formula & space group & functional & result \\
\hline
La8Rh5Au & #82 & r²SCAN & maximum ρλ over the transport axes 95.2 ×10⁻¹⁶ Ω m² \\
BaMgAl & #12 & r²SCAN & maximum ρλ over the transport axes 49.6 ×10⁻¹⁶ Ω m²; transport spin polarisation -21 % \\
PdAu5In2 & Pbam & r²SCAN & maximum ρλ over the transport axes 10.6 ×10⁻¹⁶ Ω m² \\
Ba2IrO6 & #186 & r²SCAN & maximum ρλ over the transport axes 163 ×10⁻¹⁶ Ω m²; transport spin polarisation 96 % \\
La2Ag2Ga & #12 & r²SCAN & maximum ρλ over the transport axes 32.0 ×10⁻¹⁶ Ω m² \\
Ti2Pt3Cu3 & #155 & r²SCAN & maximum ρλ over the transport axes 31.7 ×10⁻¹⁶ Ω m² \\
SrCa2Mg2In2 & #166 & r²SCAN & maximum ρλ over the transport axes 67.2 ×10⁻¹⁶ Ω m² \\
Zr4ZnGaN2 & #187 & r²SCAN & maximum ρλ over the transport axes 29.1 ×10⁻¹⁶ Ω m² \\